r2SCAN+rVV10 gives a polar Pca2_1 ZrO2(001) slab between the (110) faces of two molybdenum electrodes shorted together (8 cation planes thick, bcc Mo strained to fit the film, abrupt single-domain model, polarization counted from cubic fluorite, polarized from bottom to top, with one O moved from the film's outermost layer into the electrode at the bottom interface, one per 80 Å², neutral cell, planes counted from the interface that the polarization points away from) (remark: not checked against measurements) a cation ⟨q_Bader⟩ in cation layer 1 of 2.42 e, a cation ⟨q_Bader⟩ in cation layer 2 of 2.68 e, a cation ⟨q_Bader⟩ in cation layer 3 of 2.68 e, a cation ⟨q_Bader⟩ in cation layer 4 of 2.68 e, a cation ⟨q_Bader⟩ in cation layer 5 of 2.68 e and a cation ⟨q_Bader⟩ in cation layer 6 of 2.68 e.